First-principles data

Compound & Space group & Theory & Remark & Electron effective mass m* [m0] \\
\hline
ScWN$_3$ & P2$_1$/m & DFT (r2SCAN) & - & 0.73 \\
TaS$_2$IBr & P-1 & r²SCAN+D3(BJ) & - & 1.20 \\
La$_2$H$_2$Te$_2$SeS & Pm & DFT (PBEsol) & doubtful & 1.15 \\
MgCr$_2$SnO$_6$ & R3 & DFT (r2SCAN) & - & 1.64 \\